DFT results

Task: estimate the r2SCAN+U result for the (11-20) surface of CuBe3AlO5 (space group R-3m).
Answer: γ_surf 1.51 J m⁻²

Task: estimate the r2SCAN result for Ca2TiO4(011) (space group Pbam).
Answer: γ_surf 1.07 J m⁻²

Task: estimate the r2SCAN result for Ti7WRu6(21-30) (space group R-3).
Answer: γ_surf 2.98 J m⁻²

Q: What does r2SCAN give for the (111) surface of Sc2NiRu (space group Fm-3m)?
A: The γ_surf is 1.93 J m⁻².

Q: What does r2SCAN+rVV10 give for SnGe3Te4(0001) (space group R3m)?
A: The γ_surf is 0.42 J m⁻².

Task: estimate the r2SCAN+rVV10 result for the (01-12) surface of SrCaHf2O6 (space group R3) (remark: may be polar).
Answer: γ_surf 1.58 J m⁻²

Task: estimate the r2SCAN result for MgZn3O4(11-20) (space group P63mc).
Answer: γ_surf 1.23 J m⁻²

Q: What does r2SCAN give for Sc2GeSe(10-12) (space group P63/mmc)?
A: The γ_surf is 1.11 J m⁻².

Task: estimate the r2SCAN result for Ru2HfSi(100) (space group Fm-3m).
Answer: γ_surf 2.70 J m⁻²

Q: What does r2SCAN+rVV10 give for Ga2HfS4(11-20) (space group P3m1)?
A: The γ_surf is 1.01 J m⁻².

Q: What does r2SCAN give for the (100) surface of ThWCoSi2 (space group Cccm)?
A: The γ_surf is 1.80 J m⁻².

Task: estimate the r2SCAN+U+rVV10 result for NaCrF6(102) (space group Pnma).
Answer: γ_surf 0.26 J m⁻²